Calculated properties

Task: estimate the GGA-PBEsol result for the band of the bend of SiH bonded to Ge and two Si (2 modes per cell) at the reacting site after the step SiH2Cl* → SiH* + HCl(g) (at two bonded surface atoms (Ge-SiH2Cl and Ge-H)) on H/Si(110) (H-capped everywhere but the reacting site) (1.3 nm² surface cell) (remark: not checked against measurements; the product may have lower forms; rough, from few k-points).
Answer: infrared intensity (per cell, summed over both in-plane directions) 750 km/mol

Q: What does rev-vdW-DF2 give for the band of the torsion of CH3 bonded to N (one mode per cell) at the reacting site after the step N-H* + Hf(NEtMe)4 → N-Hf(NEtMe)3* + HNEtMe on α-cristobalite SiO2(101) slab bearing 4.9 NH2 per square nanometer of surface (1.6 nm² surface cell) (remark: not checked against measurements; one of several forms of this termination; the product may have lower forms)?
A: The infrared intensity (per cell, field normal to the surface) is 2.3 km/mol.